Calculated properties

formula & space group & system & theory & ionization potential [eV] \\
\hline
MgSn2B2O8 & P-1 & (110) surface & r2SCAN+rVV10 & 7.09 \\